Computed values

We ran r²SCAN on Ba3Nb2O6N [I4/mmm] and found that its heat of formation is -2.84 eV per atom.